DFT results

B2GP-PLYP-D3(BJ)//ωB97X-D3(BJ) predicts that the gas-phase dissociative electron attachment e⁻ + Si(vinyl)4 → Si(vinyl)3 + C2H3⁻ (remark: not checked against measurements) has a 0 K thermochemical threshold energy of 3.51 eV.
r²SCAN-D4//ωB97X-D3(BJ) predicts that dissociative electron attachment to gas-phase Ru(OAc)$_{3}$ forming OAc⁻ and Ru(OAc)$_{2}$ (remark: not checked against measurements) has a 0 K thermochemical threshold energy of 0.42 eV.
B2GP-PLYP-D3(BJ)//ωB97X-D3(BJ) predicts that the gas-phase dissociative ionization e⁻ + GaH2(NHMe) → GaH2⁺ + NHMe + 2 e⁻ (remark: not checked against measurements) has a 0 K thermochemical threshold energy of 10.69 eV.
r²SCAN-D4//ωB97X-D3(BJ) gives electron-impact cracking of FeOF$_{2}$ gas to FeF$_{2}$⁺ + O + 2e⁻ (remark: not checked against measurements; the double hybrid and the other functionals disagree) a 0 K thermochemical threshold energy of 13.59 eV.